First-principles data

crystal	system	method	remark	result
isolated slab with 2 metal-atom layers built from bulk P21/c ZrO$_2$ in the (111) orientation	each surface carrying 4 added H$_2$O per 49 Å²	one-shot HSE06 on r2SCAN+rVV10 orbitals and geometries	not checked against measurements; sensitive to the arrangement of H; the k-mesh can miss a band edge	ionisation energy (mean of both faces) 7.26 eV; E$_{vac}$ − E$_{CBM}$ averaged over both faces 1.45 eV; calculated electronic band gap (counting any surface states) 5.82 eV
Pca2_1 Hf$_{0.5}$Zr$_{0.5}$O$_2$ (010) slab in vacuum (6 cation layers)	P ∥ c, alt. Hf/Zr planes, O swapped for NH on both sides, 2 per side per 27 Å²	one-shot HSE06 on r2SCAN+rVV10 orbitals and geometries	this method missed its lab check; sensitive to the arrangement of H; the k-mesh can miss a band edge	E$_{vac}$ − E$_{VBM}$(bulk) averaged over both surfaces 6.96 eV
freestanding nanosheet of polar Pmn2_1-phase HfO$_2$ with (110) faces and 5 cation layers	H$_2$O adsorbed on both surfaces at 4 per 47 Å² each, indexed to lattice parameters 3.4, 5.1 and 3.8 Å	r2SCAN+rVV10	not checked against measurements; sensitive to the arrangement of H; the k-mesh can miss a band edge	ionisation energy (mean of both faces) 5.91 eV; E$_{vac}$ − E$_{CBM}$ averaged over both faces 1.48 eV; calculated electronic band gap (counting any surface states) 4.43 eV